First-principles data

CrF4 (C2/c)
functional: r2SCAN+U+rVV10
largest atom-resolved magnetic moment: 1.55 μ_B
J_s: 0.00 T
energy of the lowest non-ferromagnetic order relative to the ferromagnetic state: -2.8 meV per magnetic atom

Ta-Fe-Co-Ga compound TaFe3Co8Ga4 (P4/mmm)
functional: r2SCAN
remark: the magnetic order is undecided
largest atom-resolved magnetic moment: 3.13 μ_B
J_s: 1.08 T
magnitude of the spin polarization at the Fermi level: 38 %
energy of the lowest non-ferromagnetic order relative to the ferromagnetic state: 4 meV per magnetic atom

scandium gallium titanium oxide Sc2GaTiO6 (P1)
functional: r2SCAN+U
remark: the magnetic order is undecided
largest atom-resolved magnetic moment: 0.68 μ_B
J_s: 0.03 T
energy of the lowest non-ferromagnetic order relative to the ferromagnetic state: 0.0 meV per magnetic atom

Mn2Si3O8 (P-4)
functional: r2SCAN
largest atom-resolved magnetic moment: 3.96 μ_B
J_s: 0.00 T
energy of the lowest non-ferromagnetic order relative to the ferromagnetic state: -217 meV per magnetic atom